Formula, Space group, Case, Method, Remark, a_iso(⁸⁷Sr) [MHz], ⁸⁷Sr anisotropic hyperfine coupling b (A∥ = a + 2b) [MHz]
tetragonal SrTiO3, I4/mcm, "Mg on Ti's site next to a vacancy of O, charge +1, spin 1/2, on the O site with 4 Sr and 2 Ti at a mean 2.49 Å, about C1 symmetry, nucleus: Sr with 12 O at 2.63 to 2.93 Å, 2.89 Å from the atom with the most spin", HSE06, this charge is never the stable one; some of the distortion may be the host's own; the isotropic part lacks core polarization, 3.22, 0.22
monoclinic ZrO2, P21/c, "C on O's site next to Sr on Zr's site, charge +1, spin 1/2, on the O site with 3 Zr at a mean 2.09 Å, about C1 symmetry, nucleus: Sr with 6 O at 2.31 to 2.44 Å and 1 C at 2.54 Å, part of the defect, 2.54 Å from the atom with the most spin", r2SCAN on HSE06 geometries, this charge is never the stable one; the isotropic part lacks core polarization, 0.91, -0.90